Computed values

- Ga-Zn-O in the amorphous phase (Ga:Zn at. ratio 1:5), Zn atom (bonded to 3 O; to 4 O without the defect; 3.14 Å from the defect) at an O vacancy holding one H (charge -1; as H on metal; the missing O was bonded to 1 Ga and 2 Zn; nearest metals Ga at 1.5 Å, Zn at 1.5 Å, Zn at 1.9 Å, Zn at 3.1 Å and Zn at 3.2 Å): LAK on r2SCAN geometries (remark: such values missed their lab check; a learned potential made the glass; it may ionize in a larger cell; metals trap two of the electrons, and in HSE06 such forms are almost never as stable as charge +1) zinc-67 quadrupolar coupling C_Q 48.1 MHz